Computed values

gaseous (SiF3)2O (name: hexafluorodisiloxane) was studied in G0W0@ωB97X-D3(BJ)//ωB97X-D3(BJ) (remark: not checked against measurements), where its ionisation energy of occupied level 9, counted from the highest, degenerate levels grouped equals 20.7 eV, its ionisation energy of occupied level 10, counted from the highest, degenerate levels grouped equals 22.1 eV, its ionisation energy of occupied level 11, counted from the highest, degenerate levels grouped equals 33.3 eV, its ionisation energy of occupied level 12, counted from the highest, degenerate levels grouped equals 38.5 eV and its ionisation energy of occupied level 13, counted from the highest, degenerate levels grouped equals 39.3 eV.
Within r²SCAN+rVV10//rev-vdW-DF2, atomic H adsorbed on Ru(0001) precovered with 4.9 C2H5 per nm² (1.02 nm² cell) (remark: the same calculation in rev-vdW-DF2 missed its lab check on clean surfaces; the layer has a lower arrangement that the search missed; the search may have missed a lower arrangement of the layer) is found to have an E_f [reference species: H₂(g)] of -0.60 eV and an adsorption energy difference from the bare surface (positive if weaker) of 0.13 eV.
Within r²SCAN ΔSCF on r²SCAN+rVV10 geometries, a C atom (in C4H10Al; bonded to 2 H, C and Al; one of 2 alike) of reacted AlEt3 (split into C4H10AlF (with F from the slab, on F) and C2H5 (on Si)) on β-Si3N4(0001) with 6.0 F and 6.0 NH per nm² (coverage 0.67 per nm²) (remark: not checked against measurements; other products may be lower) is found to have a C 1s BE shift from C bound to 2 H, C and Al in gas-phase TEAl of -0.79 eV, an initial-state part of the C 1s binding-energy shift relative to C bonded to 2 H, C and Al in gaseous AlEt3 of -0.07 eV and a final-state (screening) contribution to the C 1s core-level shift relative to C bonded to 2 H, C and Al in gaseous AlEt3 of -0.72 eV.
Within ωB97X-D3(BJ), the gas-phase proton-transfer reaction Ti(CH₃O)₃Br + CH₃OH → Ti(CH₃O)₄ + HBr is found to have a distance between the Ti and Br atoms of the reacting bond in the first reactant of 2.39 angstrom, a Ti-Br Mayer BO (reacting bond, reactant 1) of 0.93, a Hirshfeld charge q_Ti in reactant 1 of 0.58 e, a r(H-O) for the reacting bond of reactant 2 of 0.96 angstrom and a H–O Mayer bond order in the second reactant (reacting bond) of 0.98.